Simulation summary

Crystal  Case  Functional  Remark  Result
Si_Hf defect near the interface between amorphous HfO2 and the amorphous InGaZnO4 beneath it  distance from interface 1 into the amorphous HfO2: 2.6 Å  HISS  one site in one model; includes a wider rearrangement of the stack; involves a charge at which the stack's own anions bond to each other; the same calculation in HSE06 missed its lab check  +2/0 CTL referenced to the VBM of amorphous InGaZnO4 2.38 eV
O vacancy with added N near the amorphous Al2O3/amorphous InGaZnO4 interface  distance from interface 2 into the amorphous InGaZnO4: 6.6 Å  HISS  one site in one model; a metastable level in HSE06; includes a wider rearrangement of the stack; its depth differs with its charge; the same calculation in HSE06 missed its lab check  +1/0 CTL referenced to the VBM of amorphous InGaZnO4 2.46 eV
N substituting for O together with added H near the amorphous SiO2/amorphous InGaZnO4 interface (structural model 2)  distance from interface 2 into the amorphous InGaZnO4: 3.5 Å  HISS  one site in one model; the passivant doesn't stay bonded at the defect; includes a wider rearrangement of the stack; an unsure charge correction; its depth differs with its charge; the same calculation in HSE06 missed its lab check  +6/+4 CTL referenced to the VBM of amorphous InGaZnO4 1.44 eV; +4/0 CTL referenced to the VBM of amorphous InGaZnO4 1.59 eV